Simulation summary

amorphous-phase AlOF, reaction Al* + PMe3(g) → Al(PMe3)* at a top Al atom (originally bonded to 4 F and 2 O), surface: rebuilt, cell area: 1.39 nm²
functional: ωB97M-V//r²SCAN+rVV10
remark: not checked against measurements; a state may be metastable; one site of one small amorphous model
reaction energy of ligand uptake: -0.93 eV

amorphous Si3N4 with surface densities of 4.3 NH2 and 4.3 NH per nm², reaction FC6H4NH2 → C6H5FN* + H* (by N-H scission, opening one of the surface's Si-N bonds), 1.16 nm² periodic slab, gas held at 10 Pa
functional: transition-state theory on optB88-vdW//r²SCAN+rVV10
remark: r2SCAN+rVV10 missed its lab check on sticking probabilities; a lower path may exist; its edge-sharing tetrahedra may be unusually reactive; one patch of a glass that a learned potential made; the adsorbed and transition states count from slightly different forms of the surface; the slab has a lower form
Arrhenius activation energy of the reaction from the adsorbed state at 250 °C: 1.49 eV
log10(k/s⁻¹) from the adsorbed state at 250 °C: -2.2
log₁₀ of the forward reaction rate per surface site (s⁻¹) at 250 °C, back reaction ignored: -6.8

surface reaction CH3C(CH2)CH3_ads → CH3C(CH)CH3_ads + H_ads on single-crystal Ru(10-15)
functional: RPBE//rev-vdW-DF2
activation barrier relative to the adsorbed reactant: 0.60 eV
E_TS − E(gas-phase reactant): -0.10 eV

clean TiN(100) surface, reaction MoCl5 → MoCl4* + Cl* at a full inhibitor layer of pivalic acid (bound by tBuCOOH → C5H9O2* + ½ H2; 3.9 per nm²), slab cell with a surface area of 1.78 nm²
functional: r²SCAN+rVV10
remark: an unconfirmed saddle; the reference layer relaxed to a lower form
transition-state Mo–Cl distance (reacting atoms): 3.19 Å
transition-state Cl–Ti distance (reacting atoms): 3.55 Å

Cu2O(100) with 5.6 bridging OH per 100 Å² (model for the native oxide on copper), full inhibitor layer of acetic acid (bound by AcOH + OH* → C2H3O2* + H2O), surface cell area 1.43 nm², 5.6 molecules nm⁻²
functional: rev-vdW-DF2//r²SCAN+rVV10
remark: r2SCAN+rVV10 missed its lab check on layers' densities and losses
mean ΔE_r per molecule: -0.16 eV
energy change on re-adsorption of the most loosely bound inhibitor molecule: 0.01 eV

1.56 at.% Tl-substituted Si (Fd-3m, impurity density 7.7×10²⁰ cm⁻³), periodic charge-neutral doping, pristine r2SCAN lattice constants, SOC not included
functional: HSE06 on r²SCAN geometries
remark: not checked against measurements
distance of the Fermi level below the top of the valence band when as many holes are added to the undoped host's rigid bands: 0.254 eV
rigid-band density of states at the Fermi level of the undoped host at the same hole concentration: 4.7e+21 per eV per cm³

non-crystalline In–Ga–Zn oxide with [In]:[Ga]:[Zn] = 10:1:1, Zn atom (neighbours O at 1.95, 1.98, 2.00 and 2.08 Å; H at 1.75 Å; nearest metal In at 3.07 Å; 1.75 Å from the defect) at interstitial H (charge 0; as H on metal; nearest metals Zn at 1.7 Å, In at 2.2 Å, In at 2.8 Å, In at 3.0 Å and Ga at 3.2 Å)
functional: HSE06 on r²SCAN geometries
remark: a learned potential made the glass; the structure isn't a minimum in HSE06; the isotropic part lacks core polarization; this form is never the stable one in HSE06
A_iso(⁶⁷Zn): -36.7 MHz
⁶⁷Zn hyperfine coupling A_xx (smallest-magnitude principal value): -21.1 MHz
intermediate-magnitude principal value of the ⁶⁷Zn hyperfine tensor: -37.5 MHz
principal value of A(⁶⁷Zn) with the largest magnitude: -51.5 MHz

Mo(110), with half a layer of O in threefold hollows (2×1), C atom (in C4H10AlO; bonded to 3 H and C; one of 2 alike) of reacted AlMe2(OiPr) (split into C4H10AlO (on Mo and O) and CH3 (on Mo)), coverage 0.89 per nm²
functional: r²SCAN on r²SCAN+rVV10 geometries
remark: other products may be lower; the hole is probably overscreened in this small cell
net Bader charge of the core-ionized carbon atom, core-hole charge included: -1.09 e
number of electrons gained by the adsorbate on core-hole formation from Bader analysis, which overestimates the charge transfer: 0.32

IrH(PF3)4 adsorbed on Si-terminated IrSi(011) (axes b < a < c) precovered with 5.1 Cl per nm², 1.57 nm² cell
functional: rev-vdW-DF2
net Bader charge of the adsorbate: -0.03 e
adsorption-induced work function change: 0.06 eV
highest-frequency harmonic mode of the adsorbate: 2067 1/cm

SO2 adsorption complex on clean Rh(111), coverage 1.01 × 10¹⁴ cm⁻², molecular state
functional: r²SCAN+rVV10
net Bader charge of the adsorbate: -0.45 e
work function change upon adsorption: 0.65 eV

diamond-cubic Ge, hydrogen on a lattice site (HGe), defect charge -3, off-center H resembling an interstitial next to a vacancy, scattering by free carriers excluded, 1e20 defects per cm³
functional: HSE06 (partly with r²SCAN force constants) + T-matrix and Boltzmann transport
remark: the same calculation in r2SCAN missed its lab check on dopants that give free carriers; rough, as its electronic state depends on the k-points; rough, as an atom is too loosely held to be harmonic
lattice thermal conductivity κ_L at 300 K in the mass-only approximation for defect scattering: 55.2 W m⁻¹ K⁻¹
lattice thermal conductivity κ_L at 300 K including only the force-constant perturbation of the defect: 23.4 W m⁻¹ K⁻¹

gas-phase protolysis IrCp(CO)2 + HI → IrI(CO)2 + CpH
functional: CCSD(T)//ωB97X-D3(BJ)
remark: the same calculation in ωB97M-V missed its lab check on transition metals' reaction enthalpies
ΔH_rxn at 298 K: 80.6 kJ mol⁻¹

gas-phase ion-pair formation e⁻ + Te(SiMe3)Cl → Te(SiMe3)⁺ + Cl⁻ + e⁻
functional: r²SCAN-D4//ωB97X-D3(BJ)
remark: not checked against measurements
minimum energy thermochemically required for the reaction at 0 K: 6.91 eV

nickel at the Σ5 (310)[001] symmetric tilt grain boundary in fcc silver, on the most open Ag site of the GB, 1 solute/1.07 nm²
functional: r2SCAN
remark: this method missed its lab check
impurity segregation energy with respect to the substitutional position in bulk Ag (negative = attractive): 0.58 eV

H/Si(001)-(2×1) with ε∥ = +3.0%, neutral P atom on Si's site, lateral cell area of 2.51 nm²
functional: r²SCAN+rVV10
remark: this method missed its lab check
ΔE_seg (L9 → L6), <0 favourable: -0.03 eV
segregation energy from the ninth atomic layer to the top atomic layer, with that site's H gone to the gas as ½ H2 (negative if favourable): -0.45 eV

gas-phase dissociative ionization e⁻ + Ga(allyl)3 → Ga(allyl)2⁺ + allyl + 2 e⁻
functional: ωB97M-V//ωB97X-D3(BJ)
remark: not checked against measurements
minimum energy thermochemically required for the reaction at 0 K: 8.35 eV

gas-phase dissociative ionization e⁻ + CrMe2 → CrMe⁺ + CH3 + 2 e⁻
functional: PBE0-D3(BJ)//ωB97X-D3(BJ)
remark: not checked against measurements
minimum energy thermochemically required for the reaction at 0 K: 9.30 eV

InGaZnO4 (amorphous), O atom (bonded to 1 In, 1 Ga and 1 Zn; 3.30 Å from the defect) at interstitial H (charge -1; as a hydroxyl; nearest metals Ga at 2.4 Å, Zn at 2.6 Å, In at 2.8 Å, Ga at 3.1 Å and Zn at 3.3 Å)
functional: HSE06 on r²SCAN geometries
remark: such values missed their lab check; a learned potential made the glass; metals trap two of the electrons, and in HSE06 such forms are almost never as stable as charge +1; includes a lasting rearrangement of the glass
NQCC C_Q for ¹⁷O: -4.77 MHz

Rh_Pt in free-standing monolayer 1T-PtS2
functional: HSE06
most stable charge state for E_F at midgap: -1 e
most positive stable charge state: 0.00 e
lowest stable charge state: -1 e

(0001) face of alpha-quartz SiO2 bearing 9.7 geminal silanols per square nanometer, etch step (*O)2SiF2 + H2O(g) + H2O(g) → (*O)SiF2(OH) + *OH + H2O(g) (H2O breaking the Si-O back bond, with a second H2O as the proton's relay), 1.44 nm² slab model
functional: r²SCAN+rVV10
computed electronic gap of the starting thin slab model, counting surface states: 6.22 eV
computed thin-slab band gap including surface states at the transition state: 6.19 eV
computed electronic band gap of the thin slab model at the end of the step, including surface states, with any evolved gas removed: 6.28 eV

one Pd atom on suspended single-layer 1H-MoS2 with one O substituting for S on the upper side, adsorbed from above, 81-atom sheet supercell
functional: HSE06+rVV10 on r²SCAN+rVV10 geometries
HOMO level, with the atom-side vacuum level as zero: -6.06 eV
E_LUMO − E_vac (atom side): -4.16 eV

CH3C(CH3)CH3 adsorbed on Si-terminated tetragonal WSi2(112)
functional: rev-vdW-DF2
smallest bond length between C of the adsorbate and Si of the surface: 1.95 Å
largest C-C bond length inside the adsorbate: 1.54 Å

single W atom on suspended single-layer 1T-PtS2 with one V_S in the top face, at the first-order saddle point of the penetration path
functional: r²SCAN+rVV10
h above the central plane of the sheet: -2.72 Å
q_Bader(W): 0.85 e
m_Hirshfeld(W): 3.73 μB
total magnetization: 4 μB
nearest-neighbour W–S distance: 2.31 Å
nearest-neighbour W–Pt distance: 2.99 Å

α-Ga2O3, aluminum substitutional on gallium (AlGa)
functional: HSE06
minimum stable charge state: 0.00 e